Simulation summary

## monoclinic barium tin oxide (BaSn2O3) in C2/c, #15
vdW-DF-C09 results
remark: doubtful
electron band mass: 0.63 m0